DFT results

InAl₃As₃Sb in C2, no. 5, neutral As vacancy (VAs) (next to 2 Al and 2 In), 48-atom supercell, referenced to the pure elements | GGA-PBEsol (remark: doubtful) | defect formation enthalpy ΔHf 2.8 eV
La2Ni2Ag in P4/mbm, (101) surface, 6.8 Å film | r²SCAN | surface energy per unit area 1.1 J m⁻²
La₂Cu₂GeSn in P6̄m2, no. 187, Ga-for-Ge substitution (GaGe), sublattice concentration 1/4 | HSE | density of states within about 0.4 eV of the Fermi energy 0.301 states/eV per atom
V5Cr4Ni in P4/mmm, (110) surface, 6.1 Å film | BLYP (remark: doubtful: it includes the strain energy of another functional's geometry) | surface energy per unit area 2.3 J m⁻²
Al₈P₃As₂Sb₃ in Cm, no. 8, N-for-As substitution (NAs) (site 1 of 2), sublattice concentration 1/4 | GGA-PBEsol | substitution energy E_sub 0.2 eV
europium hydride (EuH₂) in Pnma, no. 62 | PBEsol+SOC | highest spin magnetic moment among all atomic sites 6.543 Bohr magnetons | maximum absolute local orbital moment 0.239 Bohr magnetons
Mg₂Zn₂S₃Se in R3m, no. 160, Cd-for-Zn substitution (CdZn) (next to 4 S), sublattice concentration 1/8 | optB88-vdW (remark: doubtful: it includes the strain energy of another functional's geometry) | substitution energy E_sub 0.4 eV
Zr4SnC2Se in P-6m2, (11-20) surface, 6.8 Å film | GGA-PBEsol | surface energy per unit area 2.2 J m⁻²
Hf₂TeSe₇ in Pm, no. 6 | r²SCAN | density of states within about 0.4 eV of the Fermi energy 0.123 states/eV per atom | shear modulus (VRH average) 31.62 GPa | VRH Young's modulus 75.84 GPa | alloy formation enthalpy from the P4/mcc parent compounds HfTe₄ and HfSe₄ 2.440 meV per atom | ν_VRH 0.199 | polycrystalline longitudinal sound velocity 3.548 km s⁻¹
Mg-Sc-Al compound MgSc₄Al₅ in P4/mmm, no. 123, (101) facet, 9.3 Å thick layer | r²SCAN | average nearest-neighbour interatomic distance 2.891 Å | vertical distance between the film's topmost and bottommost nuclei 9.029 Å | shortest interatomic distance 2.854 Å
TiV3C2P2 in P3m1, (11-20) surface, 7.6 Å film | HSEsol (remark: doubtful: it includes the strain energy of another functional's geometry) | surface energy per unit area 3.0 J m⁻²
CdGeN2 in Pna21 | r²SCAN+SOC (remark: doubtful: it includes the strain energy of another functional's geometry) | formation energy per atom -0.1 eV atom⁻¹
hafnium copper gallium carbide (Hf₄CuGaC₂) in P6̄m2, no. 187, neutral Hf vacancy (VHf) (site 1 of 2), 32-atom supercell, referenced to the pure elements | PET-MAD-S 1.6 (machine-learned potential) | defect formation enthalpy ΔHf 4.7 eV
Nb8Co in I4/mmm, (100) surface, 14.4 Å film | r²SCAN | density of states within about 0.2 eV of the Fermi energy 0.977 states/eV per atom | spin polarisation in the vicinity of the Fermi level 6.96 % | highest spin magnetic moment among all atomic sites 1.644 Bohr magnetons
scandium indium nitride (Sc₄InN₅) in R3̄m, no. 166, neutral Sc vacancy (VSc) (site 2 of 2), supercell of 30 atoms | GGA-PBEsol (remark: doubtful: the moment doesn't fit the electron count, so bands are partly filled on this k-mesh) | total spin moment ms of the cell 1.929 Bohr magnetons | highest spin magnetic moment among all atomic sites 0.285 Bohr magnetons
magnesium cadmium mercury telluride (MgCdHgTe₃) in P4̄m2, no. 115, Mn-for-Cd substitution (MnCd), sublattice concentration 1/4 | GGA-PBEsol | calculated largest spacing between adjacent energy levels near the Fermi level 0.448 eV | calculated ε(lowest unoccupied) − ε(highest occupied) 0.448 eV